- PbO (P63mc): rev-vdW-DF2 energy relative to the Cmce structure 148.5 meV/atom
- gallium-II (I-43d, No. 220): DFT-LDA (remark: doubtful: it includes the strain energy of another functional's geometry) energy relative to the Cmce structure 32.72 meV/atom
- romarchite (tin monoxide): r2SCAN meta-GGA (remark: doubtful: it includes the strain energy of another functional's geometry) energy relative to the Cmce structure -150.0 meV/atom